Computed values

| crystal | symmetry | system | method | result |
|---|---|---|---|---|
| Ba7Hf(BO3)6 | R-3 | - | r2SCAN meta-GGA | theoretical band gap 4.90 eV |
| Sr2ZrTi(BO3)4 | P-1 | gap: HSE06, wavelength: 589, thickness: 500 | r2SCAN meta-GGA | theoretical E$_{P}$ at the smallest direct gap 0.00 eV |
| AuCu$_{2}$ | Cmmm, #65 | - | r2SCAN meta-GGA | compression modulus 159 GPa |
| Al4As2S3 | Imm2 | - | HSE06 hybrid DFT | theoretical band gap 2.47 eV |